When the (101) face of titanium trialuminide (TiAl<sub>3</sub>) (I4/mmm) (D022 structure, 17.4 Å slab, with a stepped cut in a cell of 5.06 × 7.40 Å at 73°, for the outermost Al atom) is calculated with r2SCAN (remark: r2SCAN probably overstates the clean faces' magnetism), the net Bader charge is -0.34 e, the closest Al–Al separation is 2.61 Å and the local magnetic moment is 0.01 Bohr magnetons.
When the (100) surface of PtAl2 (Fm-3m) (fluorite-type structure, 17.7 Å slab, with a stepped cut in a cell of 4.17 × 8.34 Å, on one of the slab's two faces, for the Pt atom 1.03 Å below the outermost atom) is calculated with r2SCAN, the net Bader charge is -3.56 e and the minimum Pt-Al distance is 2.504 Å.